Computed values

Sn11GaSr4O16 (P1) by HSE06 (remark: the magnetic order is undecided) -> max. atomic moment 0.08 Bohr magnetons, magnetization 0.02 T
Gd5Ba2Te7 (I4/mmm) by r2SCAN -> calculated density 6.87 g/cc, formation energy with respect to competing phases 122 meV atom⁻¹, cohesion energy 4.49 eV per atom, DOS(E_F) 0.61 per eV per atom
Ni7GdO12 (Im-3) by r2SCAN -> calculated density 6.87 g/cc, cohesion energy 4.92 eV per atom, DOS(E_F) 0.15 per eV per atom
Li2Mg2W2O9 (P-3c1) by HSE06 -> calculated E_g^dir 5.26 eV
ScAl7O12 (R3) by r2SCAN -> total magnetic moment per atom 0.00 Bohr magnetons per atom
ZnTa2N(0001) (P-3m1) by r2SCAN -> work function Φ 4.21 eV
Al3MnTa2(11-23) (R-3m) by r2SCAN -> specific surface energy 2.23 J/m^2
ZrSc4C4 (I4/m), dilute solid solution of oxygen by r2SCAN -> ΔH_sol(O on C site) -8.09 eV, solution energy of O on the C site at saturation -1.25 eV, ΔV per O-for-C substitution -2.7 Å³
ZnGeAs2 (Pmc21) by r2SCAN -> bulk modulus B_0 69 GPa
Mo2W2Ta (I4/mmm) by r2SCAN -> cell volume per atom 16.1 Å³ per atom
InCdBr3 (Pnma) by HSE06 -> calculated E_g^dir 2.91 eV, calculated SOC-corrected band gap 2.63 eV
Er8Os5Cu3 (Pm-3m) by r2SCAN -> calculated density 13.48 g/cc, DOS(E_F) 0.335 per eV per atom